When a neutral Ag vacancy (site 1 of 6) in Pt5Ag6 (space group Cm) (33-atom cell) is calculated with r2SCAN meta-GGA, the density of states within about 0.4 eV of the Fermi level is 0.521 states/eV per atom.
We ran GGA-PBEsol on a Zn(Al) center (site 4 of 5) in TiCuAl₅ (space group R3m) (sublattice concentration 1/20) and found that its density of states within about 0.4 eV of the Fermi level is 0.581 states/eV per atom.